Crystal & Case & Method & Remark & Result \\
\hline
scission of surface-bound CHCHCCC into surface-bound CHCHC and C2 on the Ni/Si termination of NiSi(111) & - & RPBE//rev-vdW-DF2 & the surface itself rearranges & activation barrier relative to the adsorbed reactant 1.75 eV \\
unsupported 8-cation-layer (011) slab cleaved from ferroelectric o-Hf0.5Zr0.5O2 (Pca21) & 1 NH3 adsorbed for every 37 Å² of each face, alternately stacked Hf and Zr planes, polar direction parallel to c & r²SCAN+rVV10 & not checked against measurements; it may have no barrier to the lower form; only metastable & average cation–NH2 bond length for 1-fold coordinated NH2 on the negative polar surface 2.05 angstrom; mean Bader charge on NH2 bonded to 1 cation at the negative polar face -0.58 e; ⟨M–O⟩ bond length of 2-coordinated O at the negative polar (P⁻) termination 2.02 angstrom; average partial charge (Bader) of O with cation coordination number 2 at the negative polar surface -1.27 e; ⟨M–O⟩ bond length of 3-coordinated O at the negative polar (P⁻) termination 2.09 angstrom; average partial charge (Bader) of O with cation coordination number 3 at the negative polar surface -1.30 e \\
amorphous In-Ga-Zn oxide (In:Ga:Zn = 3:1:1) & Zn atom (bonded to 3 O; to 4 O without the defect; 2.37 Å from the defect) at an O vacancy holding two H (charge 0; as two H on metals; the missing O was bonded to 2 In and 2 Zn; nearest metals Zn at 1.9 Å, In at 2.2 Å, Zn at 2.5 Å, In at 2.5 Å and Zn at 3.0 Å) & HSE06 on r²SCAN geometries & such values missed their lab check; a learned potential made the glass & nuclear quadrupole coupling constant C_Q of ⁶⁷Zn 51.5 MHz \\
the reaction CHCO* → CHC* + O* on Mo(110) & - & harmonic transition-state theory on r²SCAN+rVV10//rev-vdW-DF2 & the same calculation in rev-vdW-DF2 missed its lab check on barriers & lg(k_fwd/s⁻¹) at 200 °C 5.7; lg(k_fwd/s⁻¹) at 300 °C 7.0; lg(k_fwd/s⁻¹) at 400 °C 7.9; log10 of the reverse rate constant in s⁻¹ at 300 °C, per site at unit coverages -11.5 \\
Ta(CH3)2Cl(ads) → Ta(CH3)Cl(ads) + CH3(ads) on ε-TaN(10-11) (N termination) & - & RPBE//rev-vdW-DF2 & this method puts whole depositions too far uphill & energy change of the surface reaction, each species adsorbed on its own -0.52 eV \\
silanol-terminated SiO2 (α-cristobalite, (101) face) with 4.9 single ≡Si–OH sites per nm² & C atom (in a molecule with no bond to the surface; bonded to 3 H and C) of intact adsorbed EtOH, at a coverage of 0.61/nm² & r²SCAN on r²SCAN+rVV10 geometries & - & ground-state partial charge on C from Bader analysis -0.02 e; atoms-in-molecules (AIM) charge on C with the core vacancy present and its charge counted -1.14 e; adsorbate Bader electron gain in the core-hole state (overstates charge transfer) 0.05 \\
wurtzite Al0.75Sc0.25N with O on 6.25% of the anion sites and compensating vacancies on 2.08% of the cation sites & (0001) film at 0% biaxial strain, one quasi-random Al35Sc12N45O3 cell & DFT-LDA & not checked against measurements & longitudinal bulk acoustic wave velocity along the c axis, open circuit 9.09 km s⁻¹ \\
amorphous WO3 slab with a surface OH density of 4.1 per nm², modeling the native oxide on tungsten & reaction AcOH → OAc* + H* (by O-H scission; AcOH = acetic acid), lateral cell area 1.46 nm², under 10 Pa of gas & transition-state theory on ωB97M-V//r²SCAN+rVV10 & r2SCAN+rVV10 missed its lab check on sticking probabilities; a higher saddle may lie on the way; an unconfirmed saddle; one patch of a glass that a learned potential made; the product can fall back, so it assumes a further step that takes 1 s; with estimated vibrations & lg(r_net / s⁻¹) per site, competing pathways excluded, T = 150 °C -4.0; lg(r_net / s⁻¹) per site, competing pathways excluded, T = 250 °C -5.6; lg(r_net / s⁻¹) per site, competing pathways excluded, T = 350 °C -6.7; lg(r_net / s⁻¹) per site, competing pathways excluded, T = 450 °C -7.5 \\